First-principles data

DD-PBE0 on HSE06 geometries predicts that the C_{Si}-C_{O} complex in α-quartz silicon(IV) oxide (P3₂21) (charge -1, spin 1/2, about C1 symmetry, nucleus: C with 1 C at 1.50 Å and 2 Si at 1.85 to 2.08 Å, part of the defect and with the most spin) (remark: this charge is never the stable one) has an isotropic ¹³C hyperfine coupling a of 112 MHz, an axial ¹³C hyperfine coupling b (A∥ = a + 2b) of 72.1 MHz and a net spin on the atom (in its Voronoi cell) of 0.839 electrons.
LAK ΔSCF on r2SCAN geometries gives an O atom (neighbours Ga at 1.91 Å (which has 5 O), Ga at 1.98 Å (6 O), In at 2.13 Å (5 O); 2.95 Å from the defect) at an O vacancy holding one H (charge -1; as H on metal; the missing O was bonded to 3 Ga; nearest metals Ga at 1.8 Å, Ga at 2.2 Å, Ga at 2.4 Å, Ga at 2.8 Å and Zn at 3.2 Å) in amorphous 1:4:1 indium-gallium-zinc oxide (remark: not checked against measurements; a learned potential made the glass; it may ionize in a larger cell; metals trap two of the electrons, and in HSE06 such forms are almost never as stable as charge +1; without the cell's charged background, about 0.2 eV higher per unit of positive charge) a core-level O 1s binding-energy shift (relative to its element's mean in the defect-free film) of -0.40 eV.
RPBE + a wind-force scattering model gives the jump of one host Si atom into a neighboring Si vacancy in Mo3Si (Pm-3n) (4.23 Å jump with fractional vector 0.5, 0.5, 0.5) (remark: the same calculation in r2SCAN missed its lab check; the scattering model may not suit this case; its sign is often wrong in transition metals) an electron-wind coefficient K, the wind's effective charge times the resistivity (negative if pushed along the electron flow) (current along the jump) of 108 μΩ cm.
r2SCAN+rVV10 predicts that the reaction SiH3* → SiH2* + H* (decomposition of an adsorbed fragment; the group's H moves to a surface Si atom that is bonded to its site, and its Si atom bonds to a surface Si atom that is bonded to its site) at neighbouring atoms of two dimers in one row (Si-SiH3 and Si-H) on otherwise clean Si(001)-2×1 (2.36 nm² cell) (remark: not checked against measurements; a state with two lone dangling bonds may have a lower, spin-polarized form) has a reaction energy of -0.19 eV.
PBEsol ΔSCF on r2SCAN+rVV10 geometries gives a surface O atom (bonded to Al, and to C of the adsorbate; accepting an H bond from O; 0.7 Å below the adsorbate-free surface's top heavy atom) beside reacted MeCHO (bonded to the surface, from which H2O came loose) on amorphous Al₂O₃ surface with OH at an areal density of 7.2 nm⁻² (coverage 0.90 per nm²) (remark: one small patch, and a learned potential made the glass; the surface is metastable, as it has a lower form; other products may be lower) a core-level O 1s binding energy (from the vacuum level of the adsorbate-free surface, calibrated to one measured line) of 536.52 eV and a core-level O 1s binding-energy shift (relative to the substrate's own line) of 0.47 eV.
ωB97X-D3(BJ) gives gaseous CCl2I⁻ (singlet, anion of: dichloroiodomethyl radical) a C-Cl distance (center to ligand) of 1.844 Å, a C-I distance of 2.262 Å, a Cl-C-Cl angle of 104 degrees and a Cl-C-I angle of 103 degrees.
DD-r2SCAN predicts that a S_{Si} center in 4H-carborundum (on the quasi-cubic site of Si, net spin 0 μB at charge +2 and 1 μB at charge +1) (remark: the same atoms are lower as another defect; such values missed their lab check) has a relaxation energy (charge +2, from the geometry of charge +1) of 1.30 eV, a Huang Rhys factor (charge +2, from the geometry of charge +1) of 18, an effective phonon energy (charge +2, along the +2/+1 configuration coordinate) of 72 meV, a relaxation energy (charge +1, from the geometry of charge +2) of 0.90 eV, a Huang Rhys factor (charge +1, from the geometry of charge +2) of 18 and an effective phonon energy (charge +1, along the +2/+1 configuration coordinate) of 48 meV.
scalar-relativistic r2SCAN predicts that a neutral Ga atom interacting with a second neutral Ga atom in vacuum (lowest electronic state found, head-on collision, by centre-of-mass energy) (remark: not checked against measurements) has a distance of closest approach (at 1000 eV) of 0.568 Å and a distance of closest approach (at 3000 eV) of 0.3963 Å.
r²SCAN predicts that a free-standing 0.63 nm thick (110) film of RuAl (Pm-3m) (3 atomic layers, 300 K, current along [1-10]) (remark: not checked against measurements) has a ballistic conductance per width (Fermi level shifted by -0.2 eV) of 7.05 G₀/nm, a ballistic conductance per width (Fermi level shifted by -0.1 eV) of 6.74 G₀/nm, a ballistic conductance per width (Fermi level shifted by +0.1 eV) of 7.27 G₀/nm and a ballistic conductance per width (Fermi level shifted by +0.2 eV) of 6.94 G₀/nm.
PBEsol predicts that vacancies created by randomly removing Ta atoms in hexagonal TaN (tantalum(III) nitride) (P6̄m2) (11.8 per 100 lattice sites, or 24% of the Ta sites) (remark: a cell changed shape, which a film might not allow) has a density of 12.2 g/cm³ and a volume change from the perfect crystal with as many sites (uncertain by 0.5 points or more) of -2.8 %.
r2SCAN+rVV10 gives an inhibitor layer of methoxytrimethylsilane (bound by SiMe3(OMe) + H* → SiC3H9* + CH4O) on a-HfO₂ slab with 6.7 surface OH per nm² (1.19 nm² cell) (remark: this method missed its lab check on layers' densities and losses; one patch of a glass that a learned potential made) a saturation coverage (until sites run out or further molecules gain over 0.5 eV less than the first) of 2.5 molecules per nm².
PBEsol predicts that antipolar orthorhombic HfO₂ (space group Pbca) in which lanthanum and scandium substitute for 6.25% and 6.25% of the cations, respectively, and 3.12% of the oxygen sites are left empty to compensate (stress-free, one quasi-random Hf28La2Sc2O62 cell) (remark: not checked against measurements) has an energy relative to the polar Pca21 phase of -10.6 meV per formula unit.
CCSD(T)//ωB97X-D3(BJ) gives the gas-phase dissociation ReOCl2 → ReCl2 + O (remark: not checked against measurements; some of this molecule's thresholds have a large triples correction) a bond dissociation energy at 0 K of 6.46 eV.
rev-vdW-DF2 predicts that adsorbed [Ru(acac)3] on the (0001) surface of ruthenium (acac: acetylacetonate) (remark: this method missed its lab check; an adsorbed state has a lower form, perhaps behind a barrier) has an adsorption energy (negative if bound) of -3.15 eV and a formation energy (against Ru(s), CH4(g), H2O(g) and H2(g)) of 13.91 eV.
r2SCAN+rVV10 predicts that a free-standing (001) film of 6 cation layers cut from polar orthorhombic (Pca21) Hf0.5Zr0.5O2 (polar axis c, Hf and Zr in alternate planes, with 1 HCl taken up on each face per 26 Å² cell, faces named by its polarization as cut) (remark: not checked against measurements; the film left that phase as it relaxed, and what it became depends on the search) has a mean bond length of OH bound to 2 cations (at the polarization's negative face) of 2.07 Å and a mean Bader charge of OH bound to 2 cations (at the polarization's negative face) of -0.65 e.
r2SCAN-D4/SMD//B3LYP-D4 predicts that the aqueous reaction H3PO4 + SiH2(SiH3)2 → P(O)(OH)2(OSiH(SiH3)2) + H2 (undissociated molecules at 1 mol/L in pure water, no explicit solvent) (remark: checked against only a few measurements) has a Gibbs energy of reaction at 25 °C of -40.1 kJ/mol.